Computed values

Crystal	Symmetry	System	Method	Computed smallest direct gap [eV]	measured
AlInN₂	#160	biaxially strained by -1.6% in the (10-10) plane	DD-RSH-CAM	2.218	Al0.5In0.5N (alloy, wurtzite, P63mc): optical gap = 2.56 eV (film, sputtered on sapphire, degenerate n-type 10^20-10^21 cm-3, Burstein-Moss shifted)